r2SCAN run on LaAu2(SO4)4 [C2/m] finished: average on-site harmonic force constant for lanthanum = 158 N/m, average on-site harmonic force constant for gold = 346 N/m, average on-site harmonic force constant for sulfur = 1180 N/m, average on-site harmonic force constant for oxygen = 364 N/m